DFT results

At the r2SCAN+D3(BJ)-ATM level, MgPd6In (No. 123) shows a density of states within about 0.2 eV of the Fermi energy of 0.894 states/eV per atom.

At the LDA level, Mn2Ga2Se5 (P-3m1) (remark: not the ground state) shows a density of states within about 0.2 eV of the Fermi energy of 0.393 states/eV per atom, an arithmetic mean of the Voigt and Reuss shear moduli of 21.24 GPa, a Young's modulus E in the Hill approximation of 54.82 GPa, an elastic constant C11 of 94.01 GPa, an elastic constant C12 of 37.60 GPa and an elastic constant C13 of 19.85 GPa.

At the LDA level, Cs2Cd2PBi (No. 99) (lattice parameters set to Cs2Cd2AsBi values) shows a density of states within about 0.2 eV of the Fermi energy of 0.079 states/eV per atom.

According to PBEsol, ordered Sn0.5Ge0.5InP2 (No. 42) ((001) in-plane biaxial strain of -1.5%) has a density of states within about 0.2 eV of the Fermi energy of 0.124 states/eV per atom, a strain energy of 3.136 meV/atom and a mean in-plane stress σ∥ (positive = tensile) of -1.382 GPa.

At the PBEsol level, Ca2NiN2 (No. 12) (-0.5% [010] uniaxial strain) shows a density of states within about 0.2 eV of the Fermi energy of 0.406 states/eV per atom, a strain energy of 0.215 meV/atom and a stress along the uniaxial loading direction (positive for tension) of -0.899 GPa.

According to PBEsol, ordered HfNiSi0.5Ge1.5 (No. 38) has a density of states within about 0.2 eV of the Fermi energy of 0.313 states/eV per atom.

At the MS2 level, ZrNiGe4 (P4/mmm) shows a density of states within about 0.2 eV of the Fermi energy of 0.428 states/eV per atom.

At the revTPSS level, NaTiS2 (sodium titanium disulfide) (No. 164) (at 5 GPa) shows a density of states within about 0.2 eV of the Fermi energy of 0.519 states/eV per atom and an average vF of 3.604 10⁵ m/s.

At the LAK level, PbHgTe2 (No. 123) shows a density of states within about 0.2 eV of the Fermi energy of 0.507 states/eV per atom.

According to rev-vdW-DF2, ordered SnS1.5Te0.5 (No. 156) (-3% [1-100] uniaxial strain) has a density of states within about 0.2 eV of the Fermi energy of 0.297 states/eV per atom, a strain energy of 4.083 meV/atom and a stress along the uniaxial loading direction (positive for tension) of -1.800 GPa.

At the r2SCAN+D3(BJ)-ATM+SOC level, Ag3Al5 (Cm) shows a density of states within about 0.2 eV of the Fermi energy of 0.239 states/eV per atom.

At the r2SCAN level, MoAs2 (molybdenum diarsenide) (No. 36) (at 3 GPa) shows a density of states within about 0.2 eV of the Fermi energy of 0.168 states/eV per atom.